Calculated properties

Compound; Method; Specific interface energy γi [J m-2]
RhSi on Si(111), with segregated Te; r²SCAN; 1.11
YIn3 on AlSb(001); r²SCAN; -0.08
TiSi2/β-Ga2O3(010) Schottky junction; r²SCAN; 0.78
Hf5Ge3/4H-SiC(000-1) Schottky junction; r²SCAN; 1.76
ZrN/Ga2AsP(110) Schottky junction; r²SCAN; 1.70
Cd/ZnTe(110) Schottky junction; r²SCAN; 0.15
HfIr3/AlGaN2(0001) Schottky junction; r²SCAN; 1.91
Sc3CoC4/Ge(111) Schottky junction; r²SCAN; 0.36
YSi/GaSb(110) Schottky junction; r²SCAN; 0.00
TiAl3 on 3C-SiC(110); r²SCAN; 2.42
NbPt2/3C-SiC(100) Schottky junction; r²SCAN; 1.69
IrSi on CdTe(001); r²SCAN; 1.30